Simulation summary

## the reaction MoO2Br2* → MoO2Br* + Br* on Mo(110) precovered with 5.3 Br per nm², 1.12 nm² cell
harmonic transition-state theory on rev-vdW-DF2 results
remark: this method missed its lab check on clean surfaces' barriers; the barrier may be too high, as the path starts above the reactants' lowest state; the layer rearranges into a higher form than its reference, and a lower one may exist; may be too fast, as any rise to the separated fragments isn't counted
common logarithm of the reaction probability per surface collision from the gas phase at 300 °C, layer blocking not included: 0.0

## reaction Ru(C2H5)Cp(CO)2* → Ru(C2H4)Cp(CO)2* + H* on Ru(0001) precovered with 10.1 O per nm², lateral cell area: 1.59 nm²
harmonic transition-state theory on optB88-vdW//rev-vdW-DF2 results
remark: the same calculation in rev-vdW-DF2 missed its lab check on clean surfaces' barriers; any barrier to entering the layer is left out; may be too fast, as any rise to the separated fragments isn't counted
common logarithm of the reaction probability per surface collision from the gas phase at 300 °C, layer blocking not included: -0.5

## reaction Rh(cod)(Cp)* → Rh(cod)* + (Cp)* on Rh(111) precovered with 5.1 H per nm², 1.57 nm² cell, cod: 1,5-cyclooctadiene
harmonic transition-state theory on r2SCAN+rVV10//rev-vdW-DF2 results
remark: the same calculation in rev-vdW-DF2 missed its lab check on clean surfaces' barriers; the path may rise further; any barrier to entering the layer is left out; only an estimate, as no saddle converged; the slab's lower magnetic state isn't used; may be too fast, as any rise to the separated fragments isn't counted
common logarithm of the reaction probability per surface collision from the gas phase at 300 °C, layer blocking not included: 0.0

## the reaction MoF5* → MoF4* + F* on Si-terminated tetragonal MoSi2(112) precovered with 7.3 H per nm², 1.24 nm² cell
harmonic transition-state theory on r2SCAN+rVV10//rev-vdW-DF2 results
remark: the same calculation in rev-vdW-DF2 missed its lab check on clean surfaces' barriers; the layer rearranges into a higher form than its reference, and a lower one may exist; no saddle, as the path falls straight to the products; may be too fast, as any rise to the separated fragments isn't counted; further bonds break past the saddle
common logarithm of the reaction probability per surface collision from the gas phase at 300 °C, layer blocking not included: 0.0

## reaction Ir(EtCp)(cod)* → Ir(cyclo[CCH2CH2CHCHCH2CH2CH])(EtCp)* + H* on Ir(111) precovered with 3.7 NH per nm², 1.61 nm² cell, cod: 1,5-cyclooctadiene
harmonic transition-state theory on rev-vdW-DF2 results
remark: this method missed its lab check on clean surfaces' barriers; the search may have missed a lower arrangement of the layer; any barrier to entering the layer is left out; may be too fast, as any rise to the separated fragments isn't counted
common logarithm of the reaction probability per surface collision from the gas phase at 300 °C, layer blocking not included: -0.3